DFT results

PBEsol gives rhombohedral Ni₄ZnO₈ in R3̄m a net spin moment of 0.13 μB/atom.
HSE06 gives tetragonal RhCo₃Ni₂Ga₆ in I4/mmm ((110) plane strained biaxially by +3%, remaining dimensions unchanged) a net spin moment of 0.38 μB/atom.
r2SCAN gives NaCl-type chromium monocarbide ((001) biaxial strain, ε = -2%) (remark: doubtful) a net spin moment of 0.93 μB/atom.
LDA predicts that tetragonal CrPt in P4/mmm (under uniaxial strain of -3% in the [001] direction) has a net spin moment of 0.00 μB/atom.